| crystal | case | theory | remark | average displacement of the anions with respect to the cations [Å] | effective charge of an anion over its travel [e] |
|---|---|---|---|---|---|
| Cr-doped polar orthorhombic Hf0.5Zr0.5O2 (Pca2₁) with Cr on 12.5% of cation sites and charge-compensating vacancies on 3.12% of O sites | fully relaxed at zero stress, one Hf14Zr14Cr4O62 special quasirandom structure, uniform switching path that exchanges the polar and spacer layers | r²SCAN+rVV10 | - | 0.420 | -1.94 |
| Be-doped polar orthorhombic ZrO2 (Pca2₁) with Be on 3.12% of cation sites and charge-compensating vacancies on 1.56% of O sites | biaxially strained (-2%) (111) film, single Zr31BeO63 SQS, coherent polarization reversal, O-crossing path through Pbcm (cation planes traversed) | r²SCAN+rVV10 | - | 0.747 | -1.99 |
| Y-doped polar orthorhombic HfO2 (Pca2₁) with Y on 6.25% of cation sites and charge-compensating vacancies on 1.56% of O sites | biaxially strained (-1%) (001) film, single Hf30Y2O63 SQS, coherent polarization reversal, O-crossing path through Pbcm (cation planes traversed) | r²SCAN+rVV10 | - | 0.700 | -2.01 |
| polar orthorhombic (Pca21) Hf0.75Zr0.25O2 with Ba on 3.12% of the cation sites and compensating vacancies on 1.56% of the O sites | stress-free, one quasi-random Hf23Zr8BaO63 cell, uniform polarization reversal with the polar and spacer layers swapping roles | r²SCAN+rVV10 | - | 0.535 | -1.95 |
| polar orthorhombic HfO2 (space group 29) with a cation-site Sn fraction of 6.25% | +2% biaxially strained (111) film, disorder represented by a single Hf30Sn2O64 SQS, concerted polarization flip along the tetragonal pathway | r²SCAN+rVV10 | the tetragonal structure is distorted | 0.508 | -1.92 |
| polar orthorhombic (Pca21) HfO2 with La on 6.25% of the cation sites and compensating vacancies on 1.56% of the O sites | (001) film at +2% biaxial strain, one quasi-random Hf30La2O63 cell, uniform polarization reversal through the tetragonal structure | r²SCAN+rVV10 | the tetragonal structure is no minimum here, so the path may pass by others | 0.479 | -1.86 |